* NaLiC2 (Imm2): PW91 volume 15 Å³/atom
* Pb3S2Se (Cm): PET-OMAD-S (machine-learned potential) (remark: doubtful) volume 27 Å³/atom
* NbRu (P4/mmm), +2.4% shear strain between [110] and [001]: DFT-PBE density of states within about 0.2 eV of the Fermi level 1.201 states/eV per atom, mean Fermi velocity 4.462 10⁵ m/s, energy relative to the unstrained cell 1.560 meV/atom, shear stress 1.243 GPa
* TiNbSiGe (Pmmm): DFT-PBEsol lattice constant a 3.577 Å, lattice constant b 4.590 Å, lattice constant c 7.544 Å, density 6.474 g/cm³, mean distance to the nearest neighbour 2.581 Å
* Cd8S7Se (P3m1), +3% uniaxial strain along [1-100]: PBE+D3 calculated smallest direct gap 0.783 eV
* Sc2InAlN4 (Cmmm), under uniaxial strain of +2% in the [100] direction, other dimensions fixed: LAK mean electron mass 0.35 m_e
* BaPbTiSnO6 (Aem2): LAK (remark: doubtful: it includes the strain energy of another functional's geometry) energy relative to the Imm2 order 2.490 meV/atom
* HgZnBr4, sheet: LAK electron affinity 4.6 eV
* vacancy-ordered double perovskite Rb2SnBr6 (Fm-3m), at 1 GPa: DFT-PBEsol volume 31 Å³/atom
* MgCdZnTe3 (P3m1): PBE+D3(BJ) (remark: doubtful: it includes the strain energy of another functional's geometry) energy of formation -0.5 eV/atom
* Al5Cl9 (R-3c), at 6 GPa: DFT-PBEsol mean electron mass 0.44 m_e
* TaCu5 (R-3c): DFT-r2SCAN energy of formation 0.2 eV/atom